Calculated properties

An ultrathin sheet of Pb4O2SBr2 in C2/m (1L nanosheet) was studied in vdW-DF-cx, where its hole mass (harmonic mean over directions) equals 0.584 m_e.
the copper gold aluminum selenide CuAuAl2Se4 in I-4 was studied in DFT-PBEsol, where its hole mass (harmonic mean over directions) equals 0.259 m_e, its shear modulus (Hill average) equals 21.72 GPa, its Young's modulus (Hill average) equals 59.16 GPa, its highest zone-centre vibration of the computed cell equals 361.0 cm⁻¹, its Poisson's ratio (Hill average) equals 0.362 and its longitudinal speed of sound in a polycrystal equals 4.160 km/s.